First-principles data

(01-12) surface of GaF3 with one extra GaF3 unit, reaction Ga(OCH3)* + F* + CH3OH(g) → Ga(OCH3)2* + HF(g) at the added Ga atom (originally bonded to 6 F), periodic surface cell, 2.01 nm² in area by RPBE//r2SCAN+rVV10 (remark: not checked against measurements; a state may be metastable) → ΔE of ligand uptake 0.10 eV
a-InGaZnO (In:Ga:Zn = 5:1:6), In atom (with a share of the trapped electrons; neighbours O at 2.25, 2.26, 2.34, 2.34 and 2.43 Å; nearest metal Zn at 2.97 Å; 2.41 Å from the defect) at interstitial H (charge -1; as a hydroxyl; nearest metals Zn at 2.4 Å, In at 2.4 Å, Zn at 2.4 Å, In at 2.5 Å and Zn at 2.9 Å) by r2SCAN (remark: not checked against measurements; a learned potential made the glass; the structure isn't a minimum in HSE06; it may ionize in a larger cell; metals trap two of the electrons, and in HSE06 such forms are almost never as stable as charge +1; without the cell's charged background, about 0.2 eV higher per unit of positive charge; with the core hole its sign may differ) → initial-state In 1s core-level shift (CLS) from the mean In binding energy in the defect-free film 0.43 eV, ΔEB(In 1s, initial state) with respect to the same site in the defect-free cell 0.12 eV
amorphous oxide of In and Ga in the atomic ratio 1:1, In atom (bonded to 4 O and 1 H; to 5 O without the defect; 1.89 Å from the defect) at an O vacancy holding one H (charge +1; as H on metal; the missing O was bonded to 1 In and 2 Ga; nearest metals Ga at 1.6 Å, In at 2.2 Å, Ga at 2.8 Å, In at 3.4 Å and Ga at 3.6 Å) by LAK on r2SCAN geometries (remark: such values missed their lab check, which had only other elements; a learned potential made the glass; includes a lasting rearrangement of the glass; the sign means little, as η is near 1) → quadrupole coupling constant C_Q of ¹¹⁵In 249 MHz
a-InGaZnO (In:Ga:Zn = 2:3:1), O atom (bonded to 2 In, 1 Ga and 1 Zn; 3.62 Å from the defect) at interstitial H (charge -1; as a hydroxyl; nearest metals Ga at 2.4 Å, Zn at 2.6 Å, In at 2.8 Å, Ga at 3.0 Å and Ga at 3.1 Å) by LAK on r2SCAN geometries (remark: such values missed their lab check; a learned potential made the glass; metals trap two of the electrons, and in HSE06 such forms are almost never as stable as charge +1; includes a lasting rearrangement of the glass) → ¹⁷O C_Q 3.17 MHz
SiH4(ads) → SiH3(ads) + H(ads) on Si-terminated tetragonal MoSi2(112), C6H6-precovered at 1.8 nm⁻², slab area 1.65 × 10⁻¹⁴ cm² per cell by r2SCAN+rVV10//rev-vdW-DF2 (remark: the same calculation in rev-vdW-DF2 missed its lab check on clean surfaces' barriers; the clean surface's cell may differ in width; it binds differently on the clean surface) → transition-state destabilisation relative to the clean surface, both energies referenced to the gas (positive = less stable) 0.05 eV
reaction Zr(CH3)2Cp2* + H* → Zr(CH3)Cp2* + CH4* on Si-terminated ZrSi2(021) (axes c < a < b) by r2SCAN+rVV10//rev-vdW-DF2 (remark: this method puts whole depositions too far uphill) → reaction energy with each species adsorbed separately -0.32 eV
a-InGaZnO (In:Ga:Zn = 3:2:1), Ga atom (bonded to 4 O; 3.72 Å from the defect) at interstitial H (charge +1; as a hydroxyl; nearest metals In at 2.3 Å, In at 2.5 Å, In at 2.6 Å, Zn at 2.7 Å and In at 2.8 Å) by r2SCAN (remark: such values missed their lab check; a learned potential made the glass) → ⁷¹Ga C_Q 15.5 MHz, electric-field-gradient (EFG) asymmetry η 0.57
SiH2I2* → SiHI2* + H* on Mo3Si(110), Si-terminated, 3.0 CO nm⁻² precoverage, slab area 1.35 × 10⁻¹⁴ cm² per cell by harmonic transition-state theory on RPBE//rev-vdW-DF2 → lg(k_rev/s⁻¹) at 300 °C, site-normalised, unit coverages 12.6, log10 of the reactive sticking coefficient at 300 °C, neglecting site blocking by the layer 0.0